[r2SCAN+rVV10] Ni5Ti3 in P4/mmm: average DOS within approximately ±0.2 eV of the Fermi level = 0.580 states/eV per atom
[DFT (PBEsol)] NiPt2Y3 in P21/m, (010)-oriented surface, thickness t = 8.7 Å: average DOS within approximately ±0.2 eV of the Fermi level = 0.675 states/eV per atom
[HSE06 hybrid DFT] Ru3Nb, (0001) surface slab, approx. thickness 9 Å, Co instead of the outermost Ru (remark: doubtful): average DOS within approximately ±0.2 eV of the Fermi level = 0.465 states/eV per atom
[HSEsol] SnNi2Zr in P63/mmc, (10-10)-oriented surface, thickness t = 7.3 Å: average DOS within approximately ±0.2 eV of the Fermi level = 0.346 states/eV per atom
[r2SCAN+rVV10] ZnCuTe2 in P3m1, (11-20)-oriented surface, thickness t = 4.1 Å: average DOS within approximately ±0.2 eV of the Fermi level = 0.474 states/eV per atom
[HSE06 hybrid DFT] Ni3PdPtFe5 in P4mm, (110)-oriented surface, thickness t = 3.7 Å: average DOS within approximately ±0.2 eV of the Fermi level = 0.250 states/eV per atom, spin polarization ratio near the Fermi energy = -23.80 %, max. atomic spin moment ms = 3.478 μB
[DFT-LDA] RhZnSb in F-43m, (110) surface, 4.3 Å film (remark: doubtful): average DOS within approximately ±0.2 eV of the Fermi level = 0.739 states/eV per atom
[DFT (PBEsol)] Ag2BaBSe4 in I-42m: average DOS within approximately ±0.2 eV of the Fermi level = 0.395 states/eV per atom
[DFT (PBEsol)] NiTiHf2 in P4/mmm, (110)-oriented surface, thickness t = 11.0 Å: average DOS within approximately ±0.2 eV of the Fermi level = 1.118 states/eV per atom
[DFT (PBEsol)] Al4Ru5Ti in P4/mmm, (110)-oriented surface, thickness t = 8.5 Å: average DOS within approximately ±0.2 eV of the Fermi level = 0.899 states/eV per atom
[vdW-DF-cx] NiSi, (001) surface slab, approx. thickness 8 Å, Pt instead of the outermost Ni: average DOS within approximately ±0.2 eV of the Fermi level = 0.375 states/eV per atom
[r2SCAN+SOC] Zn6HfSc2 in P6/mmm, (10-10)-oriented surface, thickness t = 19.3 Å: average DOS within approximately ±0.2 eV of the Fermi level = 0.746 states/eV per atom
[r2SCAN meta-GGA] NiHf6Se2 in P-62m: average DOS within approximately ±0.2 eV of the Fermi level = 0.483 states/eV per atom
[r2SCAN+SOC] InPt2SrSb in P21/m, (100)-oriented surface, thickness t = 9.4 Å: average DOS within approximately ±0.2 eV of the Fermi level = 0.454 states/eV per atom
[HSE06 hybrid DFT] AlW4Nb5 in P4/mmm: average DOS within approximately ±0.2 eV of the Fermi level = 0.371 states/eV per atom
[r2SCAN meta-GGA] Cr3V5, (110) surface slab, approx. thickness 8 Å, Mo instead of the outermost Cr (remark: doubtful): average DOS within approximately ±0.2 eV of the Fermi level = 0.752 states/eV per atom
[mBEEF] AgCoHf4 in P4/mmm, (110)-oriented surface, thickness t = 6.7 Å: average DOS within approximately ±0.2 eV of the Fermi level = 1.050 states/eV per atom, spin polarization ratio near the Fermi energy = 10.62 %, max. atomic spin moment ms = 1.424 μB
[r2SCAN meta-GGA] Ag2Cu3, (101) film, about 8 Å thick: average DOS within approximately ±0.2 eV of the Fermi level = 0.330 states/eV per atom
[r2SCAN meta-GGA] Mg4Au3Ga in P4/mmm, (110) surface, 9.3 Å film (remark: doubtful): average DOS within approximately ±0.2 eV of the Fermi level = 0.296 states/eV per atom
[DFT (PBEsol)] Fe4RuZr5 in P4/mmm, (110)-oriented surface, thickness t = 4.5 Å: average DOS within approximately ±0.2 eV of the Fermi level = 1.277 states/eV per atom, spin polarization ratio near the Fermi energy = -42.57 %, max. atomic spin moment ms = 1.549 μB
[r2SCAN meta-GGA] Ni3Mn in I4/mmm: average DOS within approximately ±0.2 eV of the Fermi level = 0.593 states/eV per atom, spin polarization ratio near the Fermi energy = -60.78 %, max. atomic spin moment ms = 3.615 μB; vs measured: Ni3Mn (Pm-3m): ordered moment = 3.18 μB (for Mn, ordered alloy, average Mn moment)
[HSE06 hybrid DFT] Hf2NiAsP in P63/mmc, (10-10) surface, 6.5 Å film: average DOS within approximately ±0.2 eV of the Fermi level = 0.202 states/eV per atom
[r2SCAN meta-GGA] Pt2Ta in I4/mmm: average DOS within approximately ±0.2 eV of the Fermi level = 0.376 states/eV per atom, ⟨vF⟩ = 5.543 10⁵ m/s
[DFT-LDA] BiU2N2 in I4/mmm, (101)-oriented surface, thickness t = 7.4 Å: average DOS within approximately ±0.2 eV of the Fermi level = 2.089 states/eV per atom, spin polarization ratio near the Fermi energy = 94.52 %, max. atomic spin moment ms = 1.277 μB
[HSE06 hybrid DFT] Ni8ScP2 in C2/m, (001)-oriented surface, thickness t = 13.4 Å: average DOS within approximately ±0.2 eV of the Fermi level = 0.393 states/eV per atom
[HSE06 hybrid DFT] PdNbTiHf in P4mm, (110)-oriented surface, thickness t = 9.2 Å: average DOS within approximately ±0.2 eV of the Fermi level = 0.818 states/eV per atom
[r2SCAN+SOC] ScLa4 in I4/mmm, (110)-oriented surface, thickness t = 7.7 Å: average DOS within approximately ±0.2 eV of the Fermi level = 1.788 states/eV per atom
[DFT (PBEsol)] V5Ti, (110) surface slab, film thickness ~14 Å, {211}-oriented with respect to the parent cubic axes, Nb in place of the outermost V: average DOS within approximately ±0.2 eV of the Fermi level = 1.452 states/eV per atom
[DFT (PBEsol)] Hf2Sc3N4 in C2/m, (001)-oriented surface, thickness t = 13.4 Å: average DOS within approximately ±0.2 eV of the Fermi level = 0.472 states/eV per atom
[DFT (PBEsol)] Nb2WSi2 in P4/mbm: average DOS within approximately ±0.2 eV of the Fermi level = 0.556 states/eV per atom
[WC] PdNb, (101) surface slab, roughly 9 Å in thickness, corresponding to a {111} face of the cubic parent: average DOS within approximately ±0.2 eV of the Fermi level = 0.998 states/eV per atom
[DFT (PBEsol)] BiIn in P-6m2, (11-20)-oriented surface, thickness t = 5.1 Å (remark: doubtful): average DOS within approximately ±0.2 eV of the Fermi level = 0.597 states/eV per atom